{"compound": "O8V3W", "space_group": "No. 12", "method": "PBEsol", "near-Fermi-level density of states (DOS, window half-width ≈ 0.4 eV) [states/eV per atom]": 0.529, "DOS spin polarization near EF [%]": 60.69, "maximum local spin moment [Bohr magnetons]": 1.104}